RuCuAl2 (P63mc) by r²SCAN => V/N 14 Å³/atom
TiLi2N2 (P-3m1), +1.2% [1-100] uniaxial strain by rev-vdW-DF2 => V/N 9 Å³/atom